Simulation summary

r2SCAN+rVV10//rev-vdW-DF2 gives CH3C(C)O adsorbed on Mo(110) (remark: the same calculation in rev-vdW-DF2 missed its lab check) a formation energy taking CH4(g), H2O(g) and H2(g) as reference states of 1.91 eV.

r2SCAN+rVV10 gives the reaction N-AlMe(OiPr)* + N → N-Al(OiPr)(CH2)* + NH (hydrogen abstraction by a radical; following N-H* + AlMe2(OiPr) → N-AlMe(OiPr)* + CH4; the grafted Al is bonded to one N and one NH2 of the surface) on AlN (10-10) facet with one Al–NH2 bond per top Al and one N–H bond per top N (slab area 0.93 nm² per cell) a zero-point energy correction to the activation barrier from the adsorbed state of -0.17 eV, a zero-point energy correction to the transition-state energy relative to the separated reactants of -0.15 eV and a zero-point contribution to the reaction energy, with reactants and products each at infinite separation of -0.15 eV.

ωB97M-V/SMD//B3LYP-D4 with no outer waters predicts that aqueous-phase [Ga(C5H7O2)(OH)(H2O)3]+ (octahedral, singlet, ligand bound by 2 carbonyl O; ligand, in any protonation state: acetylacetonate) has a HOMO energy of -9.231 eV, a LUMO level (possibly a diffuse orbital) of 0.394 eV, an implicit solvation energy of -295.3 kJ/mol and a molecular dipole moment referenced to the center of mass of 7.42 D.

HSE06 gives the oxygen-oxygen pair (O_i–O_i) in corundum (alumina) (charge-state-specific ground-state geometry) (remark: not checked against measurements) a relaxation volume (charge state +2, electron reservoir at the VBM) of 23.1 Å³ and a relaxation volume in charge state +2 with the Fermi level at the conduction band minimum of 39.5 Å³.

HSE06-D3(BJ)//r2SCAN+rVV10 gives the reaction O-H* + Hf(NMe2)4 → O-Hf(NMe2)3* + HNMe2 (Hf(NMe2)4 = tetrakis(dimethylamido)hafnium) at a full inhibitor layer of (dimethylamino)trimethylsilane (bound by SiMe3(NMe2) + H* → SiC3H9* + C2H7N; 3.4 per nm²) on amorphous InGaZnO4 with 6.9 OH per nm² (1.16 nm² cell) (remark: not checked against measurements; a surface atom is drawn up, over an unknown barrier; an unconfirmed saddle; one patch of a glass that a learned potential made; the slab has a lower form) an E_TS − E(separated reactants) of 2.01 eV, an activation barrier from the adsorbed state of 2.69 eV and a change in transition-state energy on inhibition, inhibited minus uninhibited, most favourable site on each surface of 3.98 eV.

ωB97M-V//r2SCAN+rVV10 gives H2O on an initially clean TiO2(101) surface, anatase polymorph (adsorbed as the whole molecule, 0.86 per square nanometre) an E_ads (negative for stable adsorption) of -0.99 eV.

PBE0-D3(BJ)//ωB97X-D3(BJ) gives the gas-phase dissociation SnF2(NH2)2 → SnF2(NH2) + NH2 (remark: not checked against measurements) a bond dissociation energy D_0 of 2.93 eV.

HSE06-D3(BJ)//r2SCAN+rVV10 with a ωB97M-V cluster correction predicts that the etch step (*Si)(*SiH)2SiF + HF(g) + NH3(g) → (*Si)(*SiH)SiF2 + *SiH2 + NH3(g) (HF breaking the Si-Si chain bond, with NH3 as the proton's relay) on Si(110) surface with each topmost Si atom bonded to one H atom (supercell cross-section 1.25 nm²) (remark: not checked against measurements) has a total adsorption energy of the two co-adsorbed reactants (negative for exothermic adsorption) of -0.89 eV, an E(separated products) − E(separated reactants) of -0.44 eV, an energy of the adsorbed products relative to the separated reactants of -0.67 eV and a desorption energy E_des of the volatile product of 0.24 eV.

r2SCAN+rVV10//rev-vdW-DF2 gives the reaction 1/2 [Ta(CH3O)5]2(g) + 5 Al(C2H5)3(g) → Ta(s) + 5 Al(C2H5)2(CH3O)(g) + 5/2 C2H4(g) + 5/2 C2H6(g) (remark: this method missed its lab check, putting depositions too far uphill) a reaction energy from total electronic energies of 1.07 eV, a reaction free energy at 200 °C with each gas at 1 bar of -2.31 eV, a reaction free energy at 300 °C with each gas at 1 bar of -2.99 eV and a reaction free energy at 400 °C with each gas at 1 bar of -3.65 eV.

rev-vdW-DF2 on r2SCAN+rVV10 geometries predicts that the reaction Si-C + H2O → Si-OH + H-C of one molecule with one Si-C bond in hydrogenated amorphous silicon carbide (SiC:H) with 42% H (modelled as Si40C44H60) (at one 1.88 Å bond picked as typical, with the attacked Si bonded to 4 C, and the leaving C to 2 H and 2 Si at angles of 107°, 108° and 111° to the bond) (remark: the same calculation in r2SCAN+rVV10 missed its lab check on reaction energies; the glass is a bond-switching model) has an E(product) − E(empty glass) − E(free molecule) of 0.60 eV.

HSE06 predicts that the carbon-vacancy pair (C_Si–Vac_N) in beta-silicon nitride (P63/m) (charge-state-specific ground-state geometry) (remark: not checked against measurements) has an ε(+3/+1) − E_VBM at ΔV/V = -1.5% (hydrostatic) of 0.676 eV, an ε(+3/+1) − E_VBM at ΔV/V = +1.5% (hydrostatic) of 0.882 eV, a defect level E(+3/+1) − E_v, (001) biaxial strain of -2% of 0.463 eV, a defect level E(+3/+1) − E_v, (001) biaxial strain of +2% of 1.125 eV, a thermodynamic transition level (+3/+1) relative to the valence band maximum, uniaxial stress along [100] giving -1% strain, energetically preferred orientation of 0.703 eV and a thermodynamic transition level (+3/+1) relative to the valence band maximum, uniaxial stress along [100] giving +1% strain, energetically preferred orientation of 0.808 eV.

PBEsol on r2SCAN geometries gives Al migration by the vacancy mechanism in NbC (Fm-3m) (on C's site, paired with a vacancy of C) (remark: not checked against measurements; the ideal crystal is unstable in this method; activation energies built on it missed their lab check) an E_m (3D) of 2.12 eV and a highest saddle-point energy for solute jumps, relative to the most stable solute–vacancy pair of 1.76 eV.

optB88-vdW//rev-vdW-DF2 predicts that the reaction CH3CH2CH2* → CH3CHCH2* + H* on Co/Si-terminated CoSi(100) (remark: not checked against measurements) has a reaction energy for separately adsorbed reactants and products of 0.14 eV.

r2SCAN+rVV10 gives a freestanding (100)-oriented ZrO2 thin film 6 cation layers thick, cut from the ferroelectric orthorhombic Pca2_1 phase (c as the polar axis, uptake of 4 H2O per surface in a 26 Å² cell) (remark: not checked against measurements; some molecules are loosely bound and turn easily; sensitive to the arrangement of H; the k-mesh can miss a band edge) an ionization energy (IE) on the side with the higher vacuum energy of 7.37 eV, an ionization energy of the surface with the lower vacuum level of 5.81 eV, an EA (higher-vacuum-level surface) of 2.84 eV, an E_vac − E_CBM on the side where the vacuum level is lower of 1.28 eV and a calculated E_g (counting any surface states) of 4.53 eV.

RPBE//rev-vdW-DF2 predicts that the elementary step Mo(N(CH3)2)(NH3)* → Mo(NH3)* + N(CH3)2* over β-Mo2N(001) with mixed Mo/N termination (remark: this method puts whole depositions too far uphill) has a reaction energy for separately adsorbed reactants and products of 0.50 eV.

r2SCAN+rVV10 on rescaled rev-vdW-DF2 geometries predicts that Br_Al in Al3Sc(111) (top surface layer, Al/Sc-terminated) (bromine relaxes away from the ideal site) (remark: the same calculation in rev-vdW-DF2 missed its lab check on pure metals; metastable, as the impurity lies lower away from the site) has an energy to replace one aluminum atom with bromine, referred to gaseous HBr less half a molecule of H2 and to solid aluminum of -0.65 eV and an energy of segregation from the corresponding site 4.9 Å deep to this site (negative if favorable) of -2.61 eV.

r2SCAN+rVV10 gives Rh_5/SiO2(101) (α-cristobalite, 2.4 OSiMe3 nm⁻², 2.4 OH nm⁻²) (remark: this method missed its lab check; reactions weren't searched for, so a lower one may exist) an energy difference E(surface bonds broken) − E(lowest intact form) of -0.20 eV.

r2SCAN+rVV10 predicts that a Si atom (in C4H12NSi; bonded to 2 H and N, and to O of the surface) of reacted SiH2(NHtBu)2 (split into C4H12NSi (on Hf and O) and C4H10N (on Hf)) on clean m-HfO2(-111) (areal coverage of 0.76 per square nanometer) (remark: other products may be lower) has a silicon–hydrogen bond length of 1.48 Å, a silicon–nitrogen bond length of 1.77 Å, a Si–O bond length to the surface of 1.61 Å and a height along the surface normal, measured from the adsorbate-free slab's topmost heavy atom of 1.6 Å.

a mean-field microkinetic model on optB88-vdW//rev-vdW-DF2 (worse than guessing on published processes) predicts that thermal ALD of TiAl on Al-terminated γ-TiAl(110) from Ti(N(CH3)2)4, then Al(CH3CH(CH2)CH3)3 (doses: 10 Pa for 2 s then 100 Pa for 10 s, with 5 s purges) (remark: this model missed its lab check; the model has no sink for the precursor's carbon, so any that stays limits growth; saturation is unsure, as dense layers rebuild the surface; no growth of TiAl, with solid TiC favoured; that may be false, as this functional puts deposition too far uphill) has a net growth per cycle (GPC) of Al at 100 °C of 0.00 atoms/nm² and a net growth per cycle (GPC) of Ti at 100 °C of 0.00 atoms/nm².

r2SCAN+rVV10 predicts that the band of the bend of GeH bonded to three Ge (2 modes per cell) at the reacting site before the step PH3(g) → PH2* + H* (at two bonded surface atoms (bare Ge and bare Ge)) on otherwise H-covered Ge(110) (1.4 nm² cell) has a min. harmonic freq. in the band of 566 cm^-1 and a highest harmonic frequency in the band of 580 cm^-1.

ωB97M-V//ωB97X-D3(BJ) predicts that F⁺ fragment ion production via e⁻ + IrF3 → IrF2 + F⁺ + 2e⁻ in the gas phase (remark: not checked against measurements) has a thermodynamic energy threshold E_thr at 0 K of 20.42 eV.

r2SCAN+rVV10 gives the reaction Ru(tmm)(CO)3 → C7H5O3Ru* + H* (by C-H scission, on the surface's metal atoms; Ru(tmm)(CO)3 = tricarbonyl(trimethylenemethane)ruthenium) on Ru(0001), with a quarter layer of O in hcp hollows (2×2) (1.01 nm² cell) a net Bader charge of the reacting Ru atom at the TS of 0.19 e, a net Bader charge of the reacting C atom at the TS of -0.22 e and a net Bader charge of the reacting H atom at the TS of -0.08 e.

r2SCAN+rVV10//rev-vdW-DF2 gives the bond scission of adsorbed SiIOCH(CH3)2 that gives CH3CH(CH3)O* and SiI* on Si-terminated C54-type TiSi2(111) (remark: not checked against measurements) a reaction energy for separately adsorbed reactants and products of 0.20 eV.

PBE0-D3(BJ)/SMD//B3LYP-D4 with no outer waters predicts that the aqueous conversion of [CeF(H2O)7]³⁺ (square antiprismatic, singlet) to [CeF(H2O)6]³⁺ (pentagonal bipyramidal, singlet) (balanced with H2O(l)) (remark: not checked against measurements) has a standard Gibbs free energy change at 25 °C of 10.0 kJ/mol.

B3LYP-D4/C-PCM gives the first transition state for cleavage of the Si–O bond in the SiO2 cluster model Si(OSiH3)2Cl-OSiH3 by HF2⁻ in aqueous solution (3 further explicit waters, etchant at 1 mol/L, associative path; at this point: Si-F forms) a distance between the central Si and the leaving O of 1.617 Å, an imag. freq. (abs. value) of 109 cm^-1, a forming Si–F bond distance of 2.360 Å and an attack angle relative to the bond to the leaving group of 81 deg.

rev-vdW-DF2 predicts that NiCp2 adsorbed on Ni/Si-terminated NiSi(111) (remark: this method missed its lab check) has an adsorption energy (negative values indicate binding) of -1.91 eV and a formation energy referenced to solid Ni and gas-phase CH4 and H2 of 11.01 eV.

PBE0-D3(BJ) gives the gas-phase reaction Al(dmap)Cl2 → AlHCl2 + CH3N(CH3)CH2C(CH3)O (dmap: 1-dimethylamino-2-propoxide) (remark: not checked against measurements) a 298 K enthalpy of reaction of 318.7 kJ/mol and an entropy of reaction at 298 K and 1 bar of 210 J/(mol K).

rev-vdW-DF2 predicts that an ordered monolayer of the thiol C8H18S (R-SH → RS* + ½ H2, R = octyl) on bare (100) surface of TiN (surface density 3.74 molecules per nm², 1 in each cell) (remark: this kind of calculation missed its lab check; such tilts were far too large) has a tilt angle of the tails relative to the surface normal of 47 deg.

PBEsol (partly with r2SCAN force constants) + T-matrix and Boltzmann transport predicts that interstitial Fe in zinc-blende GaAs (F-43m) (charge +1, 3 unpaired electrons, no free-carrier scattering, 1e20 defects/cm³, 300 K, relaxation-time approximation) (remark: the same calculation in r2SCAN missed its lab check on dopants that give free carriers; the defect's scattering is probably a little low; leaves out scattering by the defect's spin or reorientation; rough, as an atom is too loosely held to be harmonic; sensitive to a small gap between the defect's levels) has a phonon frequency at 50% cumulative lattice thermal conductivity of 1.9 THz and a phonon mean free path Λ corresponding to a normalized cumulative thermal conductivity of 50% of 74 nm.

harmonic transition-state theory on RPBE//rev-vdW-DF2 gives the reaction Al(CH3)Cl2* → Al(CH3)Cl* + Cl* on Ni(111) a log10(k_rev/s⁻¹) at 300 °C, per site at unit coverages of 10.7 and a log10 γ at 300 °C, γ = reaction probability per gas-surface collision of -0.5.

scalar-relativistic PBE0 gives an isolated pair of neutral Ru and Pt atoms (lowest electronic state found, head-on collision, by centre-of-mass energy) (remark: not checked against measurements; lacks spin-orbit coupling, which matters here) a minimum approach distance at an energy of 1 eV of 1.828 Å, a minimum approach distance at an energy of 3 eV of 1.760 Å, a minimum approach distance at an energy of 10 eV of 1.614 Å, a minimum approach distance at an energy of 30 eV of 1.422 Å and a minimum approach distance at an energy of 100 eV of 1.183 Å.

r2SCAN+rVV10 predicts that the short-circuited Al/BaTiO3/Al heterostructure (tetragonal P4mm film, all layers (001)-oriented) (16 cation planes thick, ending in TiO2 below and BaO above, fcc Al strained to fit the film, abrupt single-domain model, polarized away from the top interface, planes counted from the interface that the polarization points away from) (remark: not checked against measurements; an electrode reconstructed) has an out-of-plane polar cation–anion displacement in cation layer 13 of 0.02 Å, an out-of-plane polar cation–anion displacement in cation layer 14 of -0.02 Å, an out-of-plane polar cation–anion displacement in cation layer 15 of -0.04 Å and an out-of-plane polar cation–anion displacement in cation layer 16 of -0.13 Å.